Computed values

| compound | symmetry | functional | result |
|---|---|---|---|
| K2CaGeO4 | I-4, no. 82 | SevenNet-l3i5 (machine-learned potential) | stiffness matrix element C44 23.79 GPa; νH 0.345; polycrystalline longitudinal sound velocity 4.631 km/s; S-wave velocity of the polycrystalline material 2.253 km/s; Debye temperature (elastic) 285.6 K |
| CaScLi2Ga2 | P-3m1 | MACE-MPA-0 (machine-learned potential) | E_form -0.34 eV per atom |